Calculated properties

HSE06 run on monoclinic HfO2 [#14], barium incorporated on the hafnium sublattice adjacent to tantalum incorporated on the hafnium sublattice (Ba_Hf–Ta_Hf), charge 0, spin 1/2, about C1 symmetry, nucleus: Hf with 7 O at 1.97 to 2.45 Å, 2.27 Å from the atom with the most spin (remark: this charge is never the stable one) finished: Voronoi spin population of the atom = -0.013 electrons, spin-up minus spin-down s occupation in the atom's PAW sphere = -0.001 electrons, p-projected spin magnetization within the atom's PAW sphere = -0.001 electrons, d-orbital spin population in the atom's PAW sphere = -0.012 electrons
r2SCAN on HSE06 geometries run on 4H-SiC, boron incorporated on the silicon sublattice adjacent to scandium incorporated on the silicon sublattice (B_Si–Sc_Si), 4H polytype, charge -1, spin 1/2, on the hexagonal site of Si and the quasi-cubic site of Si, about Cs symmetry, nucleus: Si with 4 C at 1.87 to 1.90 Å, 1.88 Å from the atom with the most spin, mean of 2 alike finished: Voronoi spin population of the atom = 0.000 electrons
DD-PBE0 on HSE06 geometries run on Hf1 O4 Zr1 [#7], tungsten incorporated on the hafnium sublattice adjacent to a hafnium vacancy (W_Hf–V_Hf), polar orthorhombic phase, Hf and Zr in alternate (001) planes, charge -3, spin 1/2, about C1 symmetry, nucleus: Zr with 7 O at 1.94 to 2.46 Å, 3.87 Å from the atom with the most spin finished: Voronoi spin population of the atom = 0.003 electrons